Within PBEsol, ZnAgSc2 (space group #51) is found to have a volume per atom of 18.7 Å3/atom.

spinel Mg2GeO4 (7.5 GPa) was studied in HLE17, where its effective mass of electrons equals 0.39 m0.

Within r²SCAN+rVV10, C20H18 (space group #5) is found to have a calculated Eg of 3.08 eV.

MoCs3O3H3 (space group #146) (uniaxial [1-100] strain of +1%) was studied in r2SCAN, where its volume per atom equals 20.6 Å3/atom.

Within r2SCAN, Co6CrV (space group #187) is found to have a bulk elastic modulus of 286 GPa.

TiMnRh2 (space group P4/mmm) (on the lattice of ScMnRh2) was studied in MVS, where its magnetic moment per atom equals 1.22 μ_B/atom.

Within HSE12, CuRu8 (space group #139) is found to have a near-Fermi-level density of states (DOS, window half-width ≈ 0.2 eV) of 0.556 states/eV per atom.

Within SCAN+rVV10, Mn2LuGe2 (space group #139) (remark: doubtful: it includes the strain energy of another functional's geometry) is found to have a ΔHf of -0.50 eV per atom.

Within PET-OMat-S (machine-learned potential), ordered ZnSiP1.5Sb0.5 (space group #5) is found to have a lowest zone-centre optic mode frequency (negative when imaginary) of 84.67 cm-1.

Within r2SCAN, In2AlN2P (space group #156) (+1.12% shear, axes [11-20] and [1-100]) is found to have a near-Fermi-level density of states (DOS, window half-width ≈ 0.2 eV) of 0.091 states/eV per atom, a strain energy Es of 0.303 meV per atom and a shearing stress of 0.498 GPa.

SnNbPb2O6 (space group #123) was studied in r²SCAN+rVV10 (remark: doubtful: it includes the strain energy of another functional's geometry), where its ΔHf equals -1.95 eV per atom.

Within HISS+SOC, Au4Pd3Hf2 (space group #12) is found to have a near-Fermi-level density of states (DOS, window half-width ≈ 0.2 eV) of 0.229 states/eV per atom.

Mg7Pd2Y3 (space group #166) was studied in r2SCAN, where its volume per atom equals 23.0 Å3/atom.

Within r²SCAN+D3(BJ), Sc2Cu2YTe2O4 (space group #139) is found to have a ΔHf of -2.42 eV per atom.

NiMnFe2 (space group #225) was studied in PBEsol+SOC, where its near-Fermi-level density of states (DOS, window half-width ≈ 0.2 eV) equals 1.584 states/eV per atom, its maximum site-projected spin moment equals 2.596 μB and its magnitude of the largest atomic orbital magnetic moment equals 0.071 μB.

Within SevenNet-l3i5 (machine-learned potential), ZrHgF6 (space group #163) is found to have a ΔHf of -2.86 eV per atom.